DFT results

missing O atom near the interface of amorphous SiO2 with amorphous InGaZnO4, atomistic model 2, 5.4 Å into the amorphous SiO2 from interface 1, total charge 0, reaction: Si-Si + H2O → Si-OH + H-Si by RPBE + transition-state theory with a kT/h prefactor (remark: one path at one site in one model; may include a change elsewhere in the stack; not checked against measurements) -> common logarithm of the forward rate coefficient in s⁻¹, with zero-point correction, at 125 °C -12.8, common logarithm of the forward rate coefficient in s⁻¹, with zero-point correction, at 400 °C -2.1, zero-point-corrected log10 of the reverse reaction rate in s⁻¹ at 125 °C -11.0, zero-point-corrected log10 of the reverse reaction rate in s⁻¹ at 400 °C -1.0
reaction Rh(SiH3)(CO)2⁺(g) → Rh(SiH3)(CO)(g) + CO⁺(g) by ωB97M-V//ωB97X-D3(BJ) (remark: not checked against measurements) -> D(0 K) 7.94 eV
zinc-blende BN, C at an interstitial site, net charge +1, 1 unpaired e⁻, 1E20 defects/cc, free-carrier scattering omitted by PBEsol (partly with r2SCAN force constants) + T-matrix and Boltzmann transport (remark: the same calculation in r2SCAN missed its lab check on dopants that give free carriers; the defect's scattering is probably a little low; leaves out scattering by the defect's spin or reorientation; from a small supercell, whose images affect the defect strongly) -> mean phonon-defect scattering rate τ⁻¹ at 3 THz from the force-constant perturbation V_K alone 0.40 ns⁻¹, mean phonon-defect scattering rate τ⁻¹ at 4 THz from the force-constant perturbation V_K alone 1.4 ns⁻¹, mean phonon-defect scattering rate τ⁻¹ at 6 THz from the force-constant perturbation V_K alone 10 ns⁻¹, mean phonon-defect scattering rate τ⁻¹ at 8 THz from the force-constant perturbation V_K alone 58 ns⁻¹, mean phonon-defect scattering rate τ⁻¹ at 12 THz from the force-constant perturbation V_K alone 180 ns⁻¹, mean phonon-defect scattering rate τ⁻¹ at 16 THz from the force-constant perturbation V_K alone 110 ns⁻¹
amorphous MoO3, OH coverage 4.1 nm⁻² (native MoOx model), full inhibitor layer of butanethiol (bound by BuSH + OH* → C4H9S* + H2O), 1.46 nm² periodic slab, molecular surface concentration 4.1 nm⁻² by r2SCAN+rVV10 (remark: one patch of a glass that a learned potential made; the full layer is unfavourable at 200 °C and 100 Pa; this layer may not form) -> highest occupied level of the slab relative to vacuum -5.72 eV, LUMO energy of the slab relative to the vacuum level -4.53 eV